r²SCAN+rVV10 run on glassy SiO₂, reaction Si-O + HCl → Si-Cl + H-O of one molecule with one Si-O bond, a single typical 1.62 Å bond between the attacked Si (bound to 4 O) and the leaving O (bound to 2 Si, bond angle 140°) (remark: not checked against measurements; a learned potential made the glass) finished: initial-state energy (molecule next to the bond) referenced to the free gas and the bare glass = -0.43 eV
PBE0-D3(BJ) on r²SCAN+rVV10 geometries run on amorphous silicon oxycarbide with 9% C and no H (modelled as Si42C10O64), reaction Si-C + HF → Si-F + H-C of one molecule with one Si-C bond, at one 2.05 Å bond picked for a low transition state, with the attacked Si bonded to 2 O and 2 C, and the leaving C to 4 Si at angles of 100°, 101° and 113° to the bond (remark: not checked against measurements; the glass is a bond-switching model) finished: initial-state energy (molecule next to the bond) referenced to the free gas and the bare glass = -0.35 eV
r²SCAN on r²SCAN+rVV10 geometries run on phosphosilicate glass (P/Si molar ratio 0.125, simulated as Si₃₂P₄O₇₄), reaction P-O + H2O → P-OH + H-O of one molecule with one P-O bond, one representative 1.54 Å P–O bond in a 157° P–O–Si linkage, with 4 O ligands on the attacked P and 1 P and 1 Si on the leaving O (remark: not checked against measurements; the glass is a bond-switching model; other bonds change too) finished: initial-state energy (molecule next to the bond) referenced to the free gas and the bare glass = 0.44 eV
r²SCAN on r²SCAN+rVV10 geometries run on amorphous organosilicate dielectric (SiCOH) with a CH₂ bridge fraction of 0.25 (model composition Si₃₂C₁₆O₄₈H₃₂), reaction Si-C + HF → Si-F + H-C of one molecule with one Si-C bond, attack at the Si of one SiO2C2 unit, 1.86 Å bond picked for low saddle-point energy, leaving C attached to 2 H and 2 Si at 105°, 106° and 126° to this bond (remark: not checked against measurements; the glass is a bond-switching model) finished: initial-state energy (molecule next to the bond) referenced to the free gas and the bare glass = -0.31 eV